Calculated properties

According to r²SCAN, Ca5Si3 on a Si(111) substrate, with interfacial In has an interfacial energy of 0.33 J/m^2.
According to r²SCAN, PtGe2 on a CdS(10-10) substrate has an interfacial energy of 1.00 J/m^2.